First-principles data

compound, space group, system, method, remark, surface energy σ [J/m^2]
(100) CdP4 surface, No. 14, -, r2SCAN meta-GGA, may be polar, 1.02
(100) LiSc3O4 surface, No. 139, -, r2SCAN meta-GGA, -, 1.18
Ho3Pd3Ga8, Immm, (112) surface, r2SCAN meta-GGA, -, 1.36
(111) Fe4Zn9 surface, No. 217, -, r2SCAN meta-GGA, -, 1.55
(11-1) LiGaSi2Se6 surface, No. 9, -, r2SCAN meta-GGA, perhaps lowered by a distortion, 0.29
(100) CsPd4Sb12 surface, No. 204, -, r2SCAN meta-GGA, -, 0.43
(001) Ag2CdGeTe3Se surface, No. 8, -, r²SCAN+rVV10, -, 0.34
(112) Mg3Ag2Ga9 surface, No. 71, -, r2SCAN meta-GGA, -, 0.69